Task: estimate the HISS result for Si substituting for Sb in ZrPd2Sb in P63/mmc (1 in 8).
Answer: D(E) averaged from about 0.4 eV below to about 0.4 eV above E_F 0.390 states/eV per atom

Q: What does BEEF-vdW give for the point defect Mg(In) (site 1 of 2) in AlGaIn2As4 in P3m1 (1/8 substitution)?
A: The substitution energy is -0.18 eV.

Task: estimate the MS-PBEl result for the neutral point defect V(Ru) in RuNb3 in P4/mmm (supercell of 32 atoms).
Answer: D(E) averaged from about 0.4 eV below to about 0.4 eV above E_F 0.690 states/eV per atom

Task: estimate the rMGGAC result for the point defect Hf(Zr) (13-fold site) in RuZr5 in C2/m (1/30 substitution).
Answer: D(E) averaged from about 0.4 eV below to about 0.4 eV above E_F 1.032 states/eV per atom

Q: What does PET-MAD-S 1.6 (machine-learned potential) give for CdBaAsF in P4/nmm?
A: The V/N is 23.5 Å^3/atom.

Q: What does DFT-PBEsol give for the neutral point defect V(As) (next to 6 Fe and 3 Ni) in NiFeAs in P31m (supercell of 27 atoms) (remark: not the ground state)?
A: The D(E) averaged from about 0.4 eV below to about 0.4 eV above E_F is 0.827 states/eV per atom, the spin polarization near the Fermi level is -45.86 %, the total magnetization of the cell is 17.39 Bohr magnetons and the maximum atom-resolved spin moment is 2.476 Bohr magnetons.

Task: estimate the rVV10 result for the point defect As(Se) (next to 3 Sn) in PtSnS3Se in Cm (1/6 substitution).
Answer: calculated largest gap near E_F 0.416 eV and calculated gap between the highest occupied and lowest unoccupied levels 0.000 eV

Q: What does DFT (LDA) give for the neutral point defect V(Hg) (site 2 of 3) in Zn3Hg3SeTe5 in Pm (24-atom simulation cell, with respect to the elemental phases) (remark: doubtful: it includes the strain energy of another functional's geometry)?
A: The E_f is 1.96 eV.

Q: What does DFT (LDA) give for Sn6SiO8 in I-4m2?
A: The calculated largest gap near E_F is 1.417 eV and the calculated gap between the highest occupied and lowest unoccupied levels is 1.417 eV.

Task: estimate the DFT-PBEsol result for the (110) surface plane of La5CS4 in I4/m (film thickness 12.9 Å).
Answer: E_surf 0.85 J/m^2

Task: estimate the r2SCAN+rVV10 result for MgInF5 in C2/c.
Answer: calculated largest gap near E_F 5.616 eV and calculated gap between the highest occupied and lowest unoccupied levels 5.616 eV

Q: What does DFT-r2SCAN give for a neutral Pt-on-In antisite (next to 12 Pt) in Pt11In5 in P2/m (32-atom cell, Pt-rich)?
A: The E_f is 0.74 eV.